Calculated properties

| crystal | symmetry | system | theory | remark | result |
|---|---|---|---|---|---|
| the reaction AlClI2* → AlI2* + Cl* on Al-terminated NiAl(100) | - | - | harmonic transition-state theory on rev-vdW-DF2 | this method missed its lab check on barriers | log10 of the forward rate constant in s⁻¹ (200 °C) 10.0; log10 of the forward rate constant in s⁻¹ (300 °C) 10.5; log10 of the forward rate constant in s⁻¹ (400 °C) 10.9; log10 of the reaction probability per collision from the gas (300 °C) 0.0 |
| the reaction H2* + F* → HF* + H* on Ir(211) precovered with 14.6 F per nm² | - | 1.09 nm² cell | RPBE//rev-vdW-DF2 | the layer has a lower arrangement that the search missed; the layer rearranges into a higher form than its reference, and a lower one may exist; the clean surface's value is doubtful; the clean surface was searched harder than the layer; it binds differently on the clean surface | energy of the transition state less that on the clean surface, both relative to the gas 2.04 eV |
| silylation channel of the gas-phase SnCl₂ + SiHCl₃ reaction leading to Sn(SiCl₃)Cl + HCl | - | - | CCSD(T)//ωB97X-D3(BJ) | not checked against measurements | reaction enthalpy at 298 K 126.1 kJ/mol |
| amorphous Ga-Zn oxide (Ga:Zn = 1:1) | - | O atom (bonded to 2 Ga and 1 Zn; 2.49 Å from the defect) at an O vacancy holding one H (charge -1; as H on metal; the missing O was bonded to 2 Ga and 1 Zn; nearest metals Zn at 1.7 Å, Ga at 1.9 Å, Zn at 2.5 Å, Zn at 3.0 Å and Ga at 3.1 Å) | r²SCAN | not checked against measurements; a learned potential made the glass; metals trap two of the electrons; includes a lasting rearrangement of the glass; without the cell's charged background, about 0.2 eV higher per unit of positive charge; with the core hole its sign may differ | initial-state O 1s binding-energy shift (relative to its element's mean in the defect-free film) -0.13 eV; initial-state O 1s binding-energy shift (relative to the same atom without the defect) -0.30 eV |
| amorphous SiO₂ with an OH coverage of 4.1 nm⁻² | - | etch step (*O)SiF3 + HF(g) + NH3(g) → *OH + NH3(g) + SiF4(g) (HF breaking the last Si-O back bond, with NH3 as the proton's relay; once the site has reacted with 2 HF), initial bond lengths at one Si site: Si–F 1.57, 1.57, 1.57 Å, Si–O 1.59 Å, cell area 1.45 nm² | RPBE//r2SCAN+rVV10 | not checked against measurements; a proton is already shared or passed in the adsorbed state; a structure isn't fully relaxed; one patch of a glass that a learned potential made; one site of one small amorphous model; the surface is metastable, as it has a lower form | co-adsorption energy of both molecules before reaction (negative if bound) -1.11 eV |
| amorphous In-Ga mixed oxide with a molar In-to-Ga ratio of 1:2 | - | Ga atom (bonded to 5 O; 3.77 Å from the defect) at an O vacancy with one H 3.6 Å away (charge -1; as H on metal; the missing O was bonded to 1 In and 2 Ga; the metals nearest to the vacant site are In at 1.5 Å, Ga at 1.7 Å, In at 2.5 Å, Ga at 3.0 Å and Ga at 3.3 Å) | r²SCAN | not checked against measurements; a learned potential made the glass; metals trap two of the electrons, and in HSE06 such forms are almost never as stable as charge +1; without the cell's charged background, about 0.2 eV higher per unit of positive charge; with the core hole its sign may differ | initial-state Ga 1s binding-energy shift (relative to its element's mean in the defect-free film) -0.21 eV; initial-state Ga 1s binding-energy shift (relative to the same atom without the defect) 0.23 eV |
| amorphous In-Ga-Zn oxide (In:Ga:Zn = 2:1:3) | - | H atom (neighbours Zn at 1.74 Å (which has 5 O), Zn at 1.76 Å (4 O), In at 2.27 Å (5 O); nearest O at 2.72 and 2.74 Å) at an O vacancy holding one H (charge +1; as H on metal; the missing O was bonded to 1 In, 1 Ga and 2 Zn; nearest metals Zn at 1.8 Å, Zn at 1.9 Å, In at 2.2 Å, Ga at 2.3 Å and Zn at 3.4 Å) | HSE06 on r2SCAN geometries | such values missed their lab check, which had only other elements; a learned potential made the glass; the sign means little, as η is near 1 | quadrupole coupling C_Q of ²H 0.043 MHz; field-gradient asymmetry η 0.89 |
| GaAlSb2 | P-4m2 | interstitial B, an ordered alloy | r2SCAN+rVV10 with HSE06 band edges | a lower state may be missing; the guest may have taken a host atom's site; a further charge may be stable | highest stable charge 1 e |
| dangling bond of N3≡Si• type near the Si₃N₄ interface with both polar faces of Al₀.₂₅Ga₀.₇₅N | - | 5.1 Å into the amorphous Si3N4 from interface 2, the N face, (000-1), of Al0.25Ga0.75N against Si3N4, total charge 0, reaction: among the atoms of Si-H + NH3, a step that breaks Si-H, Si-H and N-H and forms Si-H, Si-H and H-N | HSE06 | one path at one site in one model; not checked against measurements | energy of the initial state relative to the neutral passivated site alone and NH3 in the gas 0.69 eV; energy of the final state relative to the neutral passivated site alone and NH3 in the gas 0.69 eV |
| reaction MoCp(CO)2(NO)* → MoCp(CO)(NO)* + CO* on Mo(110) precovered with 9.1 NH per nm² | - | in-plane cell area 1.75 nm² | r2SCAN+rVV10//rev-vdW-DF2 | the same calculation in rev-vdW-DF2 missed its lab check on clean surfaces' barriers; the layer has a lower arrangement that the search missed; the barrier may be too high, as the path starts above the reactants' lowest state | activation barrier from the adsorbed reactant 1.44 eV; energy of the transition state relative to the gas-phase reactant -4.49 eV; energy of the transition state less that on the clean surface, both relative to the gas 1.75 eV |
| m-hafnium dioxide | - | Nb-Mg pair (Nb_Hf–Mg_Hf), charge -2, spin 1/2, about C1 symmetry, nucleus: Mg with 6 O at 2.05 to 2.28 Å, part of the defect, 3.78 Å from the atom with the most spin | DD-PBE0 on HSE06 geometries | - | quadrupole coupling eQVzz/h of ²⁵Mg -2.60 MHz; net spin on the atom (in its Voronoi cell) 0.002 electrons |
| clean rutile TiO₂(110) | - | O atom (in CH3O; bonded to C, and to Ti of the surface) of the adsorbed product of the step MeOH → OMe* + H* (MeOH dissociates at a bond to H), adsorbate coverage of 0.87 per nm² | r2SCAN ΔSCF on r2SCAN+rVV10 geometries | not checked against measurements; the product may have lower forms | core-level O 1s binding-energy shift (relative to O bonded to H and C in gaseous MeOH) -2.09 eV; initial-state part of the O 1s shift (relative to O bonded to H and C in gaseous MeOH) 1.39 eV; final-state (screening) part of the O 1s shift (relative to O bonded to H and C in gaseous MeOH) -3.48 eV |
| B-niobia | C2/c, #15 | substitutional Ca on the Nb site | r2SCAN with HSE06 band edges | the host's gap is unsure; the carriers probably lie mostly on the host's atoms | transition level above valence band (-1/-3) 1.46 eV |
| ferroelectric lithium metaniobate | R3c, #161 | substitutional Gd on the Li site | r²SCAN | - | distance from the Gd atom to its nearest neighbour, O (charge +2) 2.18 Å; displacement of the Gd atom from the lattice site (charge +2) 0.42 Å |
| amorphous mixed oxide of indium, gallium and zinc in the atomic proportions 1:4:1 | - | Ga atom (bonded to 4 O; 3.23 Å from the defect) at interstitial H (charge -1; as H on metal; nearest metals In at 1.8 Å, In at 3.0 Å, Ga at 3.1 Å, Ga at 3.2 Å and Ga at 3.2 Å) | HSE06 on r2SCAN geometries | such values missed their lab check; a learned potential made the glass; usually not the lowest form at this charge; includes a lasting rearrangement of the glass | quadrupole coupling C_Q of ⁷¹Ga 24.3 MHz |
| amorphous In-Ga mixed oxide with a molar In-to-Ga ratio of 1:1 | - | O atom (neighbours Ga at 1.84 Å (which has 3 O), In at 2.15 Å (6 O), In at 2.16 Å (5 O); 2.44 Å from the defect) at an O vacancy holding one H (charge -1; as H on metal; the missing O was bonded to 2 In and 1 Ga; nearest metals Ga at 1.5 Å, In at 1.8 Å, In at 2.3 Å, Ga at 3.0 Å and Ga at 3.3 Å) | HSE06 ΔSCF on r2SCAN geometries | not checked against measurements; a learned potential made the glass; it may ionize in a larger cell; metals trap two of the electrons, and in HSE06 such forms are almost never as stable as charge +1; without the cell's charged background, about 0.2 eV higher per unit of positive charge | core-level O 1s binding-energy shift (relative to its element's mean in the defect-free film) -0.89 eV |